DFT results

[LDA] SnGeSi4 (space group Cm, monoclinic): volume = 21.8 Å³/atom